DFT results

We ran r2SCAN on YCd$_2$PO$_6$ (R$\bar{3}$) and found that its theoretical electronic band gap is 2.59 eV.
When Ag2HgSiSe4 (I-42m) is calculated with r²SCAN50, the theoretical electronic band gap is 3.26 eV.